Simulation summary

PET-OMat-S+D3(BJ) (machine-learned potential) gives ZnMgO<sub>2</sub> (Pmc2<sub>1</sub>, #26) a cell volume per atom of 12.0 Å³ per atom.